Simulation summary

ordered Ba0.2Sr0.8Te [C2/m] by PBEsol+D3 -> formation enthalpy -1.87 eV atom⁻¹
InGa5Sb6 [P3m1] by PBEsol -> formation enthalpy -0.09 eV atom⁻¹